We ran HSE06 ΔSCF on r2SCAN+rVV10 geometries on an F atom (bonded to B; one of 2 alike) of intact adsorbed BF3 on amorphous InGaZnO4 with 6.9 OH per nm² (coverage 0.86 per nm²) (remark: not checked against measurements; one small patch, and a learned potential made the glass; the surface is metastable, as it has a lower form; partly dissociated, with a bond stretched by over 18%; a bond of the surface opens) and found that its core-level F 1s binding-energy shift (relative to F bonded to B in gaseous BF3) is -4.03 eV.